First-principles data

crystal; symmetry; method; average volume per atom [Å³/atom]
orthorhombic TlCeHgSe3; Cmcm; r2SCAN+rVV10; 28.9